Simulation summary

We ran HSEsol on Sb6Se6Te2S (Cm) (remark: doubtful: it includes the strain energy of another functional's geometry) and found that its energy of mixing from Sb2Se2Te and Sb2Se2S in the R3m structure is 0.164 meV/atom.